According to r2SCAN+rVV10, RbUOBr4 in C2/m has a largest spin moment within a sphere of 0.95 μB.
At the r2SCAN shifted to the HSE06 gap level, ZrOS in P213 shows a refractive index at long wavelengths of 2.56, an electronic permittivity of 6.55, a refractive index at 589 nm of 2.68, a Abbe number of 18, an onset of direct absorption at 1 per μm of 4.24 eV and a calculated onset above band gap of 0.70 eV.
At the r2SCAN+rVV10 level, Y5Te4Se in I4/mmm shows a unscreened plasma energy of free electrons of 3.84 eV, a least unscreened plasma energy over polarisations of 1.17 eV, a lowest plasmon of 15.90 eV, a plasmonic quality −ε1/ε2 at 633 nm of 0.26, a sunlight absorbed by an opaque piece of 50 % and a daylight through a 10 nm film of 64 %.
According to DFT-r2SCAN, MgIn2HfO6 in R3 has a volume of 12.1 Å³ per atom.